{"formula": "clean (0001) facet of Ru", "case": "reaction Ru(chd)(CO)3 → C9H7O3Ru* + H* (by C-H scission; Ru(chd)(CO)3 = tricarbonyl(1,3-cyclohexadiene)ruthenium) at a full inhibitor layer of butanethiol (bound by BuSH → C4H9S* + ½ H2; 5.7 per nm²), less one molecule per cell,, 10 Pa gas pressure, 1.57 nm² cell", "xc": "transition-state theory on r2SCAN+rVV10", "remark": "not checked against measurements; a product has no bond to the surface, and might desorb; an unconfirmed saddle; assumes that the H is carried off; with estimated vibrations", "log₁₀ of the net reaction rate per surface site (s⁻¹) at 150 °C, side reactions ignored": -12.8, "log₁₀ of the net reaction rate per surface site (s⁻¹) at 250 °C, side reactions ignored": -11.1, "log₁₀ of the net reaction rate per surface site (s⁻¹) at 350 °C, side reactions ignored": -9.9}